When Ca₇CuPt₂O₁₂ (space group C2) is calculated with DFT (r2SCAN), the maximum atom-resolved spin moment is 0.626 Bohr magnetons.

We ran HLE17 on NiGaAlO₄ (space group Imma) (remark: not the ground state) and found that its maximum atom-resolved spin moment is 1.577 Bohr magnetons.

We ran TM on FeIr3 (space group Pm-3m) (remark: doubtful) and found that its maximum atom-resolved spin moment is 2.732 Bohr magnetons.

We ran DFT (PBEsol) on Mo_{Cr} (next to 8 Al and 6 Cr) in CrAl (space group Pnma) (1 in 16) (remark: doubtful) and found that its maximum atom-resolved spin moment is 0.165 Bohr magnetons.

When neutral Nᵢ in HC₂N₃ (space group Cmc2₁) (48-atom cell) is calculated with hybrid DFT (HSE06) (remark: doubtful), the maximum atom-resolved spin moment is 0.277 Bohr magnetons.

We ran DFT (PBEsol) on hexagonal Gd2O3 (space group P-3m1) and found that its maximum atom-resolved spin moment is 6.839 Bohr magnetons.

We ran DFT (r2SCAN) on CuB₂SnO₆ (space group P1̄) and found that its maximum atom-resolved spin moment is 0.736 Bohr magnetons.

We ran DFT (r2SCAN) on F substituting for O (site 4 of 12) in BaPdI4O12 (space group P1) (4.17% F) (remark: doubtful: the result may have an error that comes from the set-up or the analysis) and found that its maximum atom-resolved spin moment is 0.150 Bohr magnetons.

We ran DFT (r2SCAN) on a (112̄0) slab of potassium hexafluoroiridate(V) (space group R3̄m) (7.6 Å film) and found that its maximum atom-resolved spin moment is 1.054 Bohr magnetons.

We ran r²SCAN+D3(BJ) on NbVI₆ (space group P3̄1m) and found that its maximum atom-resolved spin moment is 2.571 Bohr magnetons.

When neutral V_{Cr} (site 3 of 3) in KCr₅Se₈ (space group C2/m) (28-atom cell) is calculated with hybrid DFT (HSE06) (remark: doubtful: a reported test of magnetic order or of stability may not show what is said of it), the maximum atom-resolved spin moment is 3.157 Bohr magnetons.

We ran DFT (PBEsol) on BaCrP₂O₇ (space group P1̄) and found that its maximum atom-resolved spin moment is 3.204 Bohr magnetons.

We ran TM on Ba2CrNbO6 (space group Fm-3m) (remark: not the ground state) and found that its maximum atom-resolved spin moment is 2.688 Bohr magnetons.

We ran DFT (LDA) on a cesium nickel bromide(112̄0) slab (space group P6₃/mmc) (7.4 Å film) and found that its maximum atom-resolved spin moment is 1.338 Bohr magnetons.

We ran r²SCAN+rVV10 on a TlCuBiCl₆(100) slab (space group C2) (10.4 Å film) and found that its maximum atom-resolved spin moment is 0.584 Bohr magnetons.

We ran r²SCAN+D4 on a neutral Ga vacancy (site 3 of 4) in Ga4Al2N5P (space group Cm) (36-atom cell) and found that its maximum atom-resolved spin moment is 0.521 Bohr magnetons.

When a KNaSmTaO₅(100) slab (space group P4/nmm) (5.7 Å film) is calculated with DFT (PBEsol), the maximum atom-resolved spin moment is 4.897 Bohr magnetons.

We ran LDA+U on NiSb₁₅Te₁₂ (space group Cm) (remark: doubtful) and found that its maximum atom-resolved spin moment is 0.203 Bohr magnetons.

When a (001)-oriented film of protactinium tetrachloride (about 8 Å thick, with Br for the outermost Cl) is calculated with DFT (PBEsol), the maximum atom-resolved spin moment is 1.007 Bohr magnetons.

When W_{La} (site 1 of 2) in bixbyite lanthanum oxide (1 in 16) is calculated with hybrid DFT (HSE06) (remark: doubtful: differences from other cells or methods may come from unequal k-meshes, smearings or other settings), the maximum atom-resolved spin moment is 1.794 Bohr magnetons.

We ran DFT (PBEsol) on a NaCrSe₂(112̄0) slab (space group R3m) (5.6 Å film) and found that its maximum atom-resolved spin moment is 2.978 Bohr magnetons.

We ran HSEsol on neutral V_{K} in K₂CuPbN₆O₁₂ (space group Fmmm) (44-atom cell) (remark: doubtful: the run may have ended in a false, metastable or unconverged electronic or spin state) and found that its maximum atom-resolved spin moment is 0.696 Bohr magnetons.

When gadolinium pyrogermanate (space group C2/m) is calculated with hybrid DFT (HSE06), the maximum atom-resolved spin moment is 6.843 Bohr magnetons.

When sanguite (potassium copper trichloride) is calculated with hybrid DFT (HSE06) (remark: not the ground state), the maximum atom-resolved spin moment is 0.628 Bohr magnetons.